Calculations on a Cl atom (bonded to Si of the surface) of reacted BCl3 (split into BCl2 (on Ge) and Cl (on Si)) on bare Si0.5Ge0.5(100), with buckled dimers (p(2×2)) (coverage 0.82 per nm²) with r2SCAN ΔSCF on r2SCAN+rVV10 geometries (remark: its lab check passed, but had no case like this; one random arrangement of the alloy; other products may be lower) yield a BE(Cl 2p3/2) relative to E_vac of the surface prior to adsorption (single-line experimental calibration) of 203.89 eV. With r2SCAN ΔSCF on r2SCAN+rVV10 geometries, we obtain for a Cl atom (bonded to Si and Co of the surface) of reacted MoOCl4 (split into Cl2MoO (on Co and Si), Cl (on Si) and Cl (on Co and Si)) on bare CoSi2(111), ending in a Si-Co-Si trilayer (coverage 0.91 per nm²) (remark: its lab check passed, but had no case like this; other products may be lower) a Cl 2p3/2 binding energy (referenced to the Fermi level, calibrated to one measured line) of 198.85 eV.